{"compound": "β-Ga2O3", "system": "migration of the iron interstitial, doubly positive, unpaired electrons: 4", "method": "RPA+ on r2SCAN's orbitals", "remark": "this method missed its lab check", "ΔE_m ([0 1 0] direction) [eV]": 0.11}
{"compound": "SnAg2TeS2", "space_group": "Imm2", "system": "aluminum on the tin site (AlSn), growth conditions giving the lowest defect formation energy", "method": "r2SCAN+rVV10 with HSE06 band edges", "ΔE_f(q = 0) with the Fermi energy at the VBM [eV]": 1.16, "ΔE_f(q = -1) with the Fermi energy at the VBM [eV]": 1.19}
{"compound": "Fe0.75Ni0.25MoO4", "space_group": "P2/c", "system": "randomly mixed alloy", "method": "HSE06", "calculated bandgap energy [eV]": 1.57}
{"compound": "Sr6SnO8", "space_group": "Fm-3m", "system": "Sn on Sr's site", "method": "DD-RSH-CAM", "remark": "further charges may be stable", "trap level E_t − E_v (2+/0) [eV]": 3.66, "trap depth E_c − E_t (2+/0) [eV]": 2.03}